CuAl in Pm-3m / PBE+SOC / near-Fermi-level density of states (DOS, window half-width ≈ 0.2 eV): 0.346 states/eV per atom / average band velocity magnitude at E_F: 9.009 10⁵ m/s